{"compound": "amorphous In-Ga-Zn oxide (In:Ga:Zn = 5:1:6)", "system": "O atom (bonded to 3 In and 1 Zn; 2.91 Å from the defect) at an O vacancy with one H 3.3 Å away (charge -1; as H on metal; the missing O was bonded to 2 In and 2 Zn; the metals nearest to the vacant site are In at 1.6 Å, Zn at 1.8 Å, Zn at 2.0 Å, Zn at 2.3 Å and Zn at 3.6 Å)", "method": "HSE06 on r2SCAN geometries", "remark": "such values missed their lab check; a learned potential made the glass; it may ionize in a larger cell; metals trap two of the electrons, and in HSE06 such forms are almost never as stable as charge +1", "¹⁷O C_Q [MHz]": -1.45}